1. clean (1̄11)-oriented monoclinic HfO₂ surface, surface Hf atom (bonded to 6 O, and to F of the adsorbate; 1.1 Å below the adsorbate-free surface's top heavy atom) beside intact adsorbed CHF3, θ = 0.76 nm⁻²: HSE06 ΔSCF on r2SCAN+rVV10 geometries (remark: its lab check passed, but had no case like this; less sure for a transition metal in a compound) binding energy offset of the hafnium 4f7/2 photoemission peak from the substrate's own peak 0.33 eV